Computed values

Q: What does r²SCAN give for Sr$_7$Y$_6$SeF$_{30}$ [R$\bar{3}$]?
A: The mean Bader charge (Sr) is 1.74 e, the mean Bader charge (Y) is 2.36 e, the mean Bader charge (Se) is -1.24 e and the mean Bader charge (F) is -0.84 e.

Q: What does r²SCAN give for Sc3Ni7Ga2 [R-3m]?
A: The mean Bader charge (Sc) is 1.57 e, the mean Bader charge (Ni) is -0.65 e and the mean Bader charge (Ga) is -0.07 e.

Q: What does r2SCAN+rVV10 give for Hg$_5$S$_4$Cl$_2$ [Cm]?
A: The mean Bader charge (Hg) is 0.67 e, the mean Bader charge (S) is -0.56 e and the mean Bader charge (Cl) is -0.54 e.

Task: estimate the r2SCAN+U result for Sr2FeHfO6 [C2/m].
Answer: mean Bader charge (Sr) 1.63 e, mean Bader charge (Fe) 2.00 e, mean Bader charge (Hf) 2.62 e and mean Bader charge (O) -1.31 e